First-principles data

At the r2SCAN+rVV10 level, the (310) surface of HgCd₂SeS₂ (space group Cmc2₁, #36) (outermost layer HgCd₂SeS₂, subsurface HgCd₂SeS₂, from the bulk band edges) shows an EA of 5.25 eV.

At the r2SCAN level, the (210) surface of ZnGeN₂ (space group P2₁/c, #14) (outermost layer N, subsurface GeN (out of ZnGeN₂), Zn (out of ZnGe), Ge (out of ZnGe), ZnN (out of ZnGeN₂) and N) shows a filled surface-state position with respect to the VB maximum of 1.09 eV and a direction-averaged surface stress (tensile positive) of -0.6 N/m.

At the r2SCAN level, the (001) surface of PrIrIn₅ (space group P4/mmm, #123) (outermost layer 2 In, subsurface Ir) shows a work function φ of 4.08 eV.

At the r2SCAN+rVV10 level, the (010) surface of ordered Mg₀.₅Cd₀.₅Te (space group Pmc2₁, #26) (outermost layer MgTe, subsurface CdTe, from the bulk band edges) shows a valence band maximum below the vacuum level of 5.83 eV.